With PBEsol on HSE06 geometries, we obtain for the Li–Ca complex (Li_i–Ca_Ga) in wurtzite gallium mononitride in No. 186 (charge +1, spin 1/2, about Cs symmetry, nucleus: N with 3 Ga at 1.96 to 2.00 Å and 1 Ca at 2.17 Å, with the most spin) an isotropic hyperfine parameter A_iso of ¹⁴N of 18.1 MHz, a dipolar hyperfine coupling T of ¹⁴N (A∥ = A_iso + 2T) of 21.6 MHz, a ¹⁴N nuclear quadrupole coupling constant of 0.84 MHz and a ∫(ρ↑ − ρ↓) dV over the atom's Voronoi cell of 0.460 electrons.
With HSE06 + one-dimensional multiphonon theory, we obtain for the H–Be complex (H_i–Be_Al) in w-aluminium nitride (overall spin moment 1 μB when the defect charge is -1, 0 μB when it is -2) (remark: one charge is never the lowest (negative U); the pair isn't bound at some charges; such values missed their lab check badly, and real capture can be far faster) a direct nonradiative multiphonon electron capture cross section at T = 300 K, initial charge state -1 of 3.7e-18 cm², a direct nonradiative multiphonon electron capture cross section at T = 150 K, initial charge state -1 of 6.4e-19 cm², a direct nonradiative multiphonon electron capture cross section at T = 450 K, initial charge state -1 of 1.1e-17 cm², a Cn (300 K, direct multiphonon capture, defect charge q = -1 before capture) of 7.9e-11 cm³/s and an apparent activation energy for thermally activated electron capture, from σn(T) near 300 K, capture at charge -1 of 0.07 eV.
Calculations on an O atom (bonded to 4 In; 3.17 Å from the defect) at an O vacancy (charge 0; the missing O was bonded to 4 In; nearest metals In at 2.0 Å, In at 2.1 Å, In at 2.5 Å, In at 2.7 Å and Ga at 3.4 Å) in amorphous In-Ga-Zn-O (In:Ga:Zn = 4:1:1) with HSE06 on r2SCAN geometries (remark: such values missed their lab check; a learned potential made the glass) yield a ¹⁷O NMR quadrupolar coupling parameter C_Q of 3.07 MHz.
Calculations on the gas-phase abstraction Ti(CH3CH(CH3)O)4 + H → Ti(CH3CH(CH3)O)3(CH3C(CH3)O) + H2 with PW6B95-D3(BJ)//ωB97X-D3(BJ) (remark: the same calculation in ωB97M-V missed its lab check on activation energies) yield a 298 K activation enthalpy for the doublet channel measured from the separated-reactant asymptote of -1.4 kJ/mol.
Calculations on the gas-phase dissociative electron attachment e⁻ + GeMe3(SMe) → GeMe2(SMe)⁻ + CH3 with CCSD(T)//ωB97X-D3(BJ) (remark: not checked against measurements) yield a thermochemical threshold at 0 K of 1.61 eV.
With r2SCAN+rVV10, we obtain for a rearranged configuration of a-Ta2O5 with surface OH after HCl adsorption at 0.8 molecules/nm² (in-plane supercell area: 1.27 nm2) (remark: from a provisional projection; one patch of a glass that a learned potential made; the starting surface has a lower form) an arithmetic mean of the H-O ICOHP over added H atoms bonded to 1 O of -9.39 eV and an average covalent bond order ICOBI between H and O for newly added H bonded to 1 O of 0.77.
With harmonic transition-state theory on RPBE//rev-vdW-DF2, we obtain for Br loss from SiBr2N(CH3)2* to give SiBrN(CH3)2* and Br* on the Si-terminated (210) facet of HfSi (axis convention b < c < a) (remark: a bond is so stretched that an adsorbate may be little more than its pieces; no saddle was found on the path) a log10 of the forward rate constant in s⁻¹ at 200 °C of 13.0, a log10 of the forward rate constant in s⁻¹ at 300 °C of 13.1 and a log10 of the forward rate constant in s⁻¹ at 400 °C of 13.1.
With LAK on r2SCAN geometries, we obtain for Si (Fd-3m) with O on 0.781% of the Si sites (3.9×10²⁰ cm⁻³) (periodic array of neutral dopants, at the undoped r2SCAN lattice, site symmetry mm2, no spin-orbit coupling) (remark: not checked against measurements) a theoretical undoped host band gap of 1.136 eV.